transition-state theory on optB88-vdW//r²SCAN+rVV10 gives the reaction O-H* + Zr(NMe2)4 → O-Zr(NMe2)3* + HNMe2 (with further changes of bonds; Zr(NMe2)4 = tetrakis(dimethylamido)zirconium) on amorphous SiO2 surface bearing 4.1 OH groups per nm² (lateral cell area 1.45 nm², under 10 Pa of gas) (remark: not checked against measurements; an upper limit; one patch of a glass that a learned potential made; other bonds change too; the slab has a lower form) an Arrhenius activation energy for desorption of the gaseous product at 250 °C of 1.15 eV and a log10 k_des (k_des in s⁻¹) for the gaseous product at 250 °C of 6.3.